DFT results

## baddeleyite-type hafnia, defect pair of scandium at the hafnium position and fluorine at the oxygen position (Sc_Hf–F_O), charge +1, spin 1/2, on the O site with 3 Hf at a mean 2.08 Å, about C1 symmetry, nucleus: Sc with 6 O at 2.09 to 2.21 Å and 1 F at 2.19 Å, part of the defect, 2.16 Å from the atom with the most spin
DD-PBE0 on HSE06 geometries results
Voronoi spin population of the atom: -0.006 electrons

## silicon, defect pair of the chromium interstitial and a substitutional zinc dopant (Cr_i–Zn_Si), charge -1, spin 5/2, about C3v symmetry, nucleus: Si with 3 Si at 2.34 to 2.38 Å, 1 Zn at 2.45 Å and 1 Cr at 2.68 Å, 2.68 Å from the atom with the most spin, mean of 3 alike
HSE06 hybrid DFT results
Voronoi spin population of the atom: 0.051 electrons
s-projected spin magnetization within the atom's PAW sphere: -0.002 electrons
N_p↑ − N_p↓ in the atom's PAW sphere: 0.005 electrons
integrated d spin density inside the atomic PAW sphere: 0.004 electrons

## 4H-silicon carbide, defect pair of fluorine at the carbon position and carbon on the silicon site (F_C–C_Si), 4H polytype, charge 0, spin 1/2, on the hexagonal site of Si and the quasi-cubic site of C, about Cs symmetry, nucleus: C with 1 C at 1.57 Å and 3 Si at 1.91 to 2.00 Å, 1.57 Å from the atom with the most spin
r²SCAN on HSE06 geometries results
Voronoi spin population of the atom: -0.006 electrons